| Crystal | Space group | System | Functional | Remark | Configurational energy (C2 ordering taken as zero) [meV/atom] |
|---|---|---|---|---|---|
| ordered NbAs0.25P0.75 | Cc | Cc-type order, 50% pairs of dissimilar atoms | PBE | - | -1.290 |
| In1 O7 Sc1 Si2 | C2/c | - | r2SCANh | doubtful: it includes the strain energy of another functional's geometry | 0.008 |